Simulation summary

Co3Ni2 in C2/m, (001) slab, 3.9 Å film | DFT-PBEsol | mean nearest-neighbor separation: 2.339 angstrom | vertical distance between the film's topmost and bottommost nuclei: 2.925 angstrom | shortest interatomic contact: 2.328 angstrom
HfSSe in P3m1, atomically thin sheet, 2 layers | PBE+D3(BJ) | mean nearest-neighbor separation: 2.582 angstrom | z_max − z_min of the atomic positions: 8.987 angstrom | average spacing between adjacent layers: 5.952 angstrom